Computed values

SrBi2O4 [C2/m, #12], -1.5% biaxial strain in the (100) plane; PET-OMAD-S+D3(BJ) (machine-learned potential); lowest zone-centre optic mode frequency (negative when imaginary): 41.59 cm-1